Computed values

According to ωB97X-D3(BJ), gaseous Te(NH2)(NEtMe) (name: amido(ethylmethylamido)tellurium) has a distance from central Te to ligand N of 2.005 Å and an angle N-Te-N of 104 °.